{"compound": "a-Al₂O₃ with a surface OH coverage of 7.2 per nm²", "system": "WOCl4 adsorbed, cell footprint 1.11 nm²", "method": "optB88-vdW//r2SCAN+rVV10", "remark": "not checked against measurements; includes a surface proton's move; one patch of a glass that a learned potential made; the slab has a lower form", "molecular adsorption energy (negative if bound) [eV]": -1.69}
{"compound": "a-SiO₂ with a surface OH coverage of 4.1 per nm²", "system": "(dimethylamino)dimethyl(3,3,3-trifluoropropyl)silane adsorbed, cell footprint 1.45 nm²", "method": "rev-vdW-DF2//r2SCAN+rVV10", "remark": "not checked against measurements; one patch of a glass that a learned potential made; the slab has a lower form", "molecular adsorption energy (negative if bound) [eV]": -1.11}
{"compound": "clean (110) surface of molybdenum", "system": "dicarbonyl(methylcyclopentadienyl)(nitrosyl)molybdenum adsorbed on a full inhibitor layer of acetic acid (bound by AcOH → C2H3O* + O* + ½ H2; 3.9 per nm²), less one molecule per cell,, cell footprint 1.54 nm²", "method": "rev-vdW-DF2//r2SCAN+rVV10", "remark": "not checked against measurements", "molecular adsorption energy (negative if bound) [eV]": -2.19}
{"compound": "β-Si₃N₄(0001) functionalized with Si-H (6.0 nm⁻²) and NH (6.0 nm⁻²)", "system": "(dimethylamino)trimethylsilane adsorbed, cell footprint 1.50 nm²", "method": "rev-vdW-DF2//r2SCAN+rVV10", "remark": "not checked against measurements", "molecular adsorption energy (negative if bound) [eV]": -0.53}
{"compound": "clean (0001) surface of ruthenium", "system": "CF3COOH adsorbed, cell footprint 1.01 nm²", "method": "rev-vdW-DF2//r2SCAN+rVV10", "remark": "this method missed its lab check on desorption", "molecular adsorption energy (negative if bound) [eV]": -1.08}
{"compound": "clean TiN(100)", "system": "tetrakis(dimethylamido)hafnium adsorbed on a full inhibitor layer of ethanol (bound by EtOH → C2H5O* + ½ H2; 6.7 per nm²), cell footprint 1.78 nm²", "method": "r2SCAN+rVV10", "remark": "not checked against measurements", "molecular adsorption energy (negative if bound) [eV]": -0.57}
{"compound": "clean (110) surface of tungsten", "system": "(cyclopentadienyl)tris(dimethylamido)hafnium adsorbed on a full inhibitor layer of butylphosphonic acid (bound by BuPO3H2 → PC4H10O3* + ½ H2; 5.4 per nm²), less one molecule per cell,, cell footprint 1.48 nm²", "method": "rev-vdW-DF2//r2SCAN+rVV10", "remark": "not checked against measurements; the reference layer relaxed to a lower form", "molecular adsorption energy (negative if bound) [eV]": -0.50}
{"compound": "amorphous HfO2 with 6.7 OH per nm²", "system": "bis(ethylcyclopentadienyl)ruthenium adsorbed on a full inhibitor layer of trimethoxy(propyl)silane (bound by Si(nPr)(OMe)3 + H* → SiC5H13O2* + CH4O; 2.5 per nm²), less one molecule per cell,, 1.19 nm² cell", "method": "HSE06-D3(BJ)//r2SCAN+rVV10", "remark": "not checked against measurements; one patch of a glass that a learned potential made", "molecular adsorption energy (negative if bound) [eV]": -1.13}